DFT results

* K2NaMgH5 [P4/nmm]: r2SCAN meta-GGA computed Eg^dir 4.20 eV
* LaCu5Sb [P21/m]: the learned potential PET-MAD, at its own relaxed structure and not DFT's mean atomic volume of the MLFF-optimized structure 17.42 Å3/atom, ML-potential energy of formation for structures optimised with the same potential -0.292 eV atom⁻¹, machine-learned force field energy above the hull of competing phases at MLFF-optimised geometries 139 meV per atom
* InGaS3 [Cc], interstitial H atom: r2SCAN, against HSE06's band edges donor level of interstitial hydrogen below the conduction-band minimum 0.39 eV, acceptor transition level relative to the valence band maximum 2.69 eV, distance of the deepest charge transition level from the closer band edge 0.39 eV
* LaMgSn(112) slab [Pnma]: r2SCAN meta-GGA specific surface energy 0.84 J/m²
* KNi12B6 [R-3m]: r2SCAN meta-GGA V/N 10.1 Å3/atom
* NaCa4HO4 [I4/m]: r2SCAN+rVV10 D_calc 3.00 g/cm^3, crystal binding energy relative to isolated atoms 5.00 eV atom⁻¹
* tetragonal BaNi2As2(001) slab [I4/mmm], spin-paired calculation: r2SCAN+rVV10 electron work function 1.59 eV
* 1T-Ta2CS2 [P-3m1]: r2SCAN+rVV10 sliding energy barrier 1.64 meV/Å²
* Si: silicon with 1 Ni, 1 P and 2 H added, and 2 Si removed, structure 12856c: r2SCAN meta-GGA ΔE vs. initial structure -0.28 eV
* Sb impurity in Ag at 290 °C and −0.2 GPa: PBEsol energies in the five-frequency model (remark: positive pressure is hydrostatic tension) Q (impurity diffusion) 1.60 eV
* CsCl-type LiPd(110) slab: r2SCAN+rVV10 electron work function 3.94 eV
* ordered Ga0.25Al0.75Sb [P-43m]: r2SCAN+D4 V/N 29.0 Å3/atom